Simulation summary

| compound | space group | method | volumetric mass density [g/cc] | ⟨d_NN⟩ [Å] | a [Å] | c-axis lattice parameter [Å] | average nearest-neighbor distance at the 4-coordinate Mg site [Å] |
|---|---|---|---|---|---|---|---|
| rhombohedral CdMgSeTe | No. 160 | r²SCAN | 4.627 | 2.685 | 4.429 | 21.76 | 2.685 |